DFT results

Within DFT-PBEsol, CrCo2 [Cm] (at 12 GPa) is found to have a total magnetic moment per atom of 0.09 μ_B/atom. Within DFT-PBEsol, WPt5 [P4/mmm] (at 15 GPa) is found to have a DOS within ~0.2 eV of E_F of 1.115 states/eV per atom. Ba6Mg15Mn8 [Fm-3m] was studied in DFT-PBE, where its atomic volume equals 26.9 Å3/atom. U2RuGa8 [P4/mmm] (+2.4% uniaxial strain along [001]) was studied in DFT-HSE06 (remark: not the ground state; doubtful), where its strain energy equals 4.932 meV/atom and its uniaxial stress σ (positive in tension) equals 3.498 GPa.